{"formula": "Sc2O3", "sg": "R-3c", "case": "(01-12) surface", "xc": "r2SCAN meta-GGA", "surface energy γ [J m-2]": 1.35}
{"formula": "Ca5Sn2As6 (calcium tin arsenide)", "sg": "Pbam, No. 55", "case": "(010) facet", "xc": "r2SCAN+rVV10", "surface energy γ [J m-2]": 0.80}
{"formula": "CsGdCdTe3 (cesium gadolinium cadmium telluride)", "sg": "Cmcm, No. 63", "case": "(010) facet", "xc": "r2SCAN+rVV10", "remark": "may be polar", "surface energy γ [J m-2]": 0.63}
{"formula": "PrCrSe3 (praseodymium chromium selenide)", "sg": "Pnma, No. 62", "case": "(101) facet", "xc": "r2SCAN+rVV10", "surface energy γ [J m-2]": 0.82}
{"formula": "In5Bi3 intermetallic", "sg": "I4/mcm, No. 140", "case": "(101) facet", "xc": "r2SCAN+rVV10", "remark": "perhaps lowered by a distortion", "surface energy γ [J m-2]": 0.47}
{"formula": "Sn2P2S6", "sg": "P21/c", "case": "(010) surface", "xc": "r2SCAN+rVV10", "surface energy γ [J m-2]": 0.26}
{"formula": "LiNbO3-type MgSnO3", "case": "(11-20) facet", "xc": "r2SCAN meta-GGA", "surface energy γ [J m-2]": 1.78}
{"formula": "Nd2Rh2Pd4B", "sg": "P4/mmm", "case": "(101) surface", "xc": "r2SCAN meta-GGA", "surface energy γ [J m-2]": 1.72}
{"formula": "Zn2SnS4 (zinc tin sulfide)", "sg": "I-42m, No. 121", "case": "(100) facet", "xc": "r2SCAN meta-GGA", "surface energy γ [J m-2]": 0.43}
{"formula": "Ca4Rh3 intermetallic", "sg": "C2/c, No. 15", "case": "(11-2) facet", "xc": "r2SCAN meta-GGA", "surface energy γ [J m-2]": 0.91}
{"formula": "Ho5SiS5", "sg": "Cm, No. 8", "case": "(131) facet", "xc": "r2SCAN meta-GGA", "surface energy γ [J m-2]": 0.72}
{"formula": "HfZnGa", "sg": "P-6m2", "case": "(10-11) surface", "xc": "DFT (PBEsol)", "surface energy γ [J m-2]": 1.74}
{"formula": "HfFe6Al6 intermetallic", "sg": "Immm, No. 71", "case": "(101) facet", "xc": "r2SCAN meta-GGA", "surface energy γ [J m-2]": 2.18}
{"formula": "Sr2FeTaO6 (strontium iron tantalum oxide)", "sg": "P21/c, No. 14", "case": "(100) facet", "xc": "r2SCAN meta-GGA", "surface energy γ [J m-2]": 1.32}
{"formula": "Sc4SiTe3", "sg": "R-3m, No. 166", "case": "(01-18) facet", "xc": "r2SCAN meta-GGA", "surface energy γ [J m-2]": 0.54}
{"formula": "MnPd3Ge2 (manganese palladium germanide)", "sg": "Pnma, No. 62", "case": "(012) facet", "xc": "r2SCAN meta-GGA", "surface energy γ [J m-2]": 1.23}
{"formula": "BaY6Mg2O12 (barium yttrium magnesium oxide)", "sg": "P-6, No. 174", "case": "(10-10) facet", "xc": "r2SCAN meta-GGA", "remark": "perhaps lowered by a distortion", "surface energy γ [J m-2]": 0.99}
{"formula": "SmAg2Zn3", "sg": "P6/mmm", "case": "(0001) surface", "xc": "r2SCAN meta-GGA", "surface energy γ [J m-2]": 1.27}
{"formula": "Sc5BS4", "sg": "I4/m, No. 87", "case": "(310) facet", "xc": "r2SCAN meta-GGA", "surface energy γ [J m-2]": 0.85}
{"formula": "Cs3PdF5 (cesium palladium fluoride)", "sg": "P4/mbm, No. 127", "case": "(201) facet", "xc": "r2SCAN+rVV10", "remark": "may be polar", "surface energy γ [J m-2]": 0.45}
{"formula": "ZnBe3Te4", "sg": "R3m", "case": "(11-23) surface", "xc": "r2SCAN meta-GGA", "surface energy γ [J m-2]": 0.51}
{"formula": "Fe3Al2B2 (iron aluminum boride)", "sg": "Cmmm, No. 65", "case": "(061) facet", "xc": "r2SCAN meta-GGA", "surface energy γ [J m-2]": 1.96}
{"formula": "Ba2HfS4 (barium hafnium sulfide)", "sg": "I4/mmm, No. 139", "case": "(110) facet", "xc": "r2SCAN+rVV10", "surface energy γ [J m-2]": 0.65}
{"formula": "Ga8SbP7", "sg": "F-43m, No. 216", "case": "(100) facet", "xc": "r2SCAN meta-GGA", "surface energy γ [J m-2]": 1.00}